Calculated properties

Compound  Space group  Functional  Result  measured
La2Ti2SiO9  C2/m  r²SCAN  D_calc 5.19 g/cm^3; E_compound − E_competing phases -6 meV per atom; cohesive energy 6.90 eV/atom  -
Mg15V2O18 (magnesium vanadium oxide)  C2/m  r2SCAN+U  D_calc 3.76 g/cm^3; E_compound − E_competing phases 22 meV per atom  -
Sr2TaN3 (strontium tantalum nitride)  C2/c  r²SCAN  D_calc 6.20 g/cm^3; E_compound − E_competing phases -154 meV per atom; cohesive energy 5.66 eV/atom  -
intermetallic ThNiIrGa2  P4/nmm  r²SCAN  D_calc 11.80 g/cm^3; cohesive energy 5.42 eV/atom; Fermi-level density of states 0.671 per eV per atom  -
Cs5Cd4As2Te2Br3  P4/mmm  r²SCAN  D_calc 5.00 g/cm^3; E_compound − E_competing phases 2 meV per atom; cohesive energy 2.53 eV/atom  -
intermetallic CsSc3Pt2Sn  I4/mmm  r²SCAN  D_calc 7.01 g/cm^3; E_compound − E_competing phases 85 meV per atom; cohesive energy 4.80 eV/atom; Fermi-level density of states 0.54 per eV per atom  -
intermetallic Y2Ni17  R-3m  r²SCAN  D_calc 8.39 g/cm^3; E_compound − E_competing phases 15 meV per atom; cohesive energy 4.75 eV/atom; Fermi-level density of states 1.02 per eV per atom  Y2Ni17 (P63/mmc): density = 8.126 g/cm³ (from lattice constants)
Cu3TaTe4 (copper tantalum telluride)  P-43m  r²SCAN  D_calc 6.91 g/cm^3; E_compound − E_competing phases -92 meV per atom; cohesive energy 3.91 eV/atom  -
Ba3Sc2W2O12 (barium scandium tungsten oxide)  Pn-3m  r²SCAN  D_calc 6.62 g/cm^3; E_compound − E_competing phases 53 meV per atom; cohesive energy 6.51 eV/atom  -
WMo2Se6 (tungsten molybdenum selenide)  Cmcm  r²SCAN  D_calc 7.21 g/cm^3; E_compound − E_competing phases -3 meV per atom; cohesive energy 4.53 eV/atom  -
Ni12Cu5Zn5InTe2  P4/mmm  r²SCAN  D_calc 8.50 g/cm^3; cohesive energy 3.69 eV/atom; Fermi-level density of states 0.469 per eV per atom  -
CsRu3O6 (cesium ruthenium oxide)  P21/m  r2SCAN+U  D_calc 5.11 g/cm^3; E_compound − E_competing phases 35 meV per atom  -
Sr3IrO6 (strontium iridium oxide)  Ia-3  r2SCAN+rVV10  D_calc 5.85 g/cm^3; E_compound − E_competing phases 168 meV per atom; cohesive energy 5.25 eV/atom  -
BPH  R3m  r²SCAN  D_calc 2.12 g/cm^3; E_compound − E_competing phases 26 meV per atom; cohesive energy 4.28 eV/atom  -
RbScTe2 (rubidium scandium telluride)  R-3m  r2SCAN+rVV10  D_calc 4.76 g/cm^3; cohesive energy 3.99 eV/atom  -
K2CdH4 (potassium cadmium hydride)  Pnma  r²SCAN  D_calc 2.54 g/cm^3; E_compound − E_competing phases -18 meV per atom; cohesive energy 1.97 eV/atom  -
KSr2TiTa3Ru8Sn4  P4/mmm  r2SCAN+rVV10  D_calc 8.50 g/cm^3; E_compound − E_competing phases 62 meV per atom; cohesive energy 5.84 eV/atom; Fermi-level density of states 0.20 per eV per atom  -
AcNi2Sb2 (actinium nickel antimonide)  P4/nmm  r²SCAN  D_calc 9.21 g/cm^3; E_compound − E_competing phases 0 meV per atom; cohesive energy 4.29 eV/atom; Fermi-level density of states 0.47 per eV per atom  -
ThPt3  P63/mmc  r²SCAN  D_calc 18.07 g/cm^3; E_compound − E_competing phases 11 meV per atom; cohesive energy 6.89 eV/atom; Fermi-level density of states 0.27 per eV per atom  -
CsZr9O6N6  P-62m  r²SCAN  D_calc 5.52 g/cm^3; E_compound − E_competing phases 63 meV per atom; cohesive energy 6.97 eV/atom; Fermi-level density of states 0.17 per eV per atom  -
HfZr4N (hafnium zirconium nitride)  C2/c  r²SCAN  D_calc 7.75 g/cm^3; E_compound − E_competing phases 35 meV per atom; cohesive energy 6.33 eV/atom; Fermi-level density of states 0.62 per eV per atom  -
HgCd3TeSe3  R3m  r2SCAN+rVV10  D_calc 6.24 g/cm^3; cohesive energy 2.46 eV/atom  -
ordered Cs0.5Rb0.5TeOF5  P1  r²SCAN  D_calc 4.14 g/cm^3; E_compound − E_competing phases 2 meV per atom; cohesive energy 3.54 eV/atom  -
Cs3VS4 (cesium vanadium sulfide)  Pnma  r²SCAN  D_calc 3.44 g/cm^3; E_compound − E_competing phases -112 meV per atom; cohesive energy 3.76 eV/atom  -